At the RPBE//r2SCAN+rVV10 level, the reaction BuCN → C5H8N* + H* (by C-H scission; BuCN = pentanenitrile) on bare Ru(0001) (1.01 nm² cell) (remark: not checked against measurements) shows a reaction energy to the adsorbed products, relative to the separated reactants of 0.04 eV.

According to r2SCAN+rVV10, the reaction O-H* + Mo(PhEt)2 → O-Mo(PhEt)(PhEt·H)* (Mo(PhEt)2 = bis(ethylbenzene)molybdenum) on SiOCH model surface of methylated a-SiO2 (2.8 Si-CH3/nm², 1.4 OH/nm²) (lateral cell area: 1.45 nm²) (remark: not checked against measurements; one patch of a glass that a learned potential made; the slab may have a lower form) has a reaction energy to the adsorbed products, relative to the separated reactants of -0.58 eV.

At the RPBE//rev-vdW-DF2 level, conversion of surface-bound cyclo[CH(O)CHCHCHCHCH] to cyclo[CCHCH(O)CHCHCH] by O adatoms, with OH* as co-product, on Ir(111) (remark: not checked against measurements) shows a reaction energy with each species adsorbed separately of 0.80 eV.

At the r2SCAN on r2SCAN+rVV10 geometries level, the reaction Si-O + H2 → Si-H + H-O of one molecule with one Si-O bond in fluorine-doped silicate glass (SiOF) with 7 at% F (Si36F8O68 supercell) (for a single 1.62 Å bond selected for its low transition-state energy, attacked Si coordinated by 1 F and 3 O, leaving O by 2 Si, Si–O–Si angle 135°) (remark: the same calculation in r2SCAN+rVV10 missed its lab check on reaction energies; the glass is a bond-switching model) shows a reaction energy relative to the gas-phase molecule and the pristine glass (negative = exothermic) of 0.88 eV.

According to r2SCAN+rVV10//rev-vdW-DF2, the reaction MoCp(CO)(NO)* → MoCp(CO)* + NO* on Mo(110) (remark: this method puts whole depositions too far uphill; close to its periodic image, so may depend on the cell's size) has a reaction energy with each species adsorbed separately of 0.40 eV.

According to rev-vdW-DF2, the decomposition of chemisorbed or physisorbed CHC to surface-bound C2 and H on Ni/Si-terminated NiSi(111) (remark: not checked against measurements) has a reaction energy with each species adsorbed separately of -0.03 eV.

According to HSE06-D3(BJ)//r2SCAN+rVV10, the reaction O-H* + Hf(NMe2)4 → O-Hf(NMe2)3* + HNMe2 (Hf(NMe2)4 = tetrakis(dimethylamido)hafnium) at a full inhibitor layer of bis(dimethylamino)dimethylsilane (bound by SiMe2(NMe2)2 + H* → SiC4H12N* + C2H7N; 1.7 per nm²) on amorphous HfO2 surface bearing 6.7 OH groups per nm² (lateral cell area: 1.19 nm²) (remark: not checked against measurements; includes a rearrangement of the surface; one patch of a glass that a learned potential made) has a reaction energy to the adsorbed products, relative to the separated reactants of -1.28 eV and an overall energy change of reaction from isolated reactants to isolated products of -0.67 eV.

At the RPBE//rev-vdW-DF2 level, the reaction Rh(C2H4)2(acac)* → Rh(C2H4)(acac)* + C2H4* on Rh(111) (acac: acetylacetonate) (remark: this method puts whole depositions too far uphill) shows a reaction energy with each species adsorbed separately of -0.20 eV.

At the rev-vdW-DF2//r2SCAN+rVV10 level, the reaction O-H* + MoCl5 → O-MoCl4* + HCl at a full inhibitor layer of butylphosphonic acid (bound by BuPO3H2 + OH* → PC4H10O3* + H2O; 3.4 per nm²), less one molecule per cell, on amorphous TiO2 surface bearing 4.1 OH groups per nm² (lateral cell area: 1.46 nm²) (remark: not checked against measurements; one patch of a glass that a learned potential made; the reference layer relaxed to a lower form) shows an overall energy change of reaction from isolated reactants to isolated products of 1.12 eV.

According to r2SCAN on r2SCAN+rVV10 geometries, the reaction Ge-S + HF → Ge-F + H-S of one molecule with one Ge-S bond in a-GeS2 (lowest value found among bonds of this type) (remark: the same calculation in r2SCAN+rVV10 missed its lab check on reaction energies; a learned potential made the glass; the attacked bond doesn't fully break) has a reaction energy relative to the gas-phase molecule and the pristine glass (negative = exothermic) of -0.71 eV.

According to rev-vdW-DF2, CH3CCH3(ads) → CH3CCH2(ads) + H(ads) on the W(110) surface (remark: not checked against measurements) has a reaction energy with each species adsorbed separately of -1.18 eV.

According to HSE06-D3(BJ)//r2SCAN+rVV10, the reaction CH3* → CH2* + H* (decomposition of an adsorbed fragment; the group's H moves to a surface N atom that is three or more bonds from its site, and its C atom bonds to a surface Ga atom that is two bonds from its site) at two bonded surface atoms (Ga-CH3 and N-H) on otherwise clean GaN(10-10) (1.32 nm² cell) (remark: not checked against measurements) has an energy of reaction of 0.17 eV.

At the r2SCAN+rVV10 level, the reaction F* + H* → HF(g) (recombinative desorption) at an atom of a step's edge and a top atom bonded to it (Si-F and C-H) on 4H-SiC(000-1) with bilayer-height steps and H termination away from the reaction site (2.62 nm² slab cell) (remark: not checked against measurements) shows an energy of reaction to the separated products of 4.45 eV, an E_rxn, adsorbed final state, no desorption of 4.12 eV and a desorption energy of the volatile product of 0.34 eV.

At the RPBE//r2SCAN+rVV10 level, the reaction GeH3* → GeH2* + H* (decomposition of an adsorbed fragment; the group's H moves to a surface Si atom that is three or more bonds from its site, and its Ge atom bonds to a surface Si atom that is two bonds from its site) at the two atoms of one dimer (Si-GeH3 and Si-H) on otherwise clean silicon(001)-2×1, strained by +1.5% in-plane (2.44 nm² slab cell) (remark: not checked against measurements) shows an energy of reaction of -0.84 eV.

At the r2SCAN+rVV10//rev-vdW-DF2 level, the reaction cyclo[CH2CH2CHCHCH]* → CpH* + H* on Si-terminated TiSi(210) (axes b < c < a) (remark: not checked against measurements) shows a reaction energy with each species adsorbed separately of 0.21 eV.

At the rev-vdW-DF2 level, the bond scission of adsorbed CCCCC that gives CCC* and C2* on Si-terminated MoSi2(112) with the tetragonal crystal structure (remark: not checked against measurements; the surface itself rearranges) shows a reaction energy with each species adsorbed separately of 0.82 eV.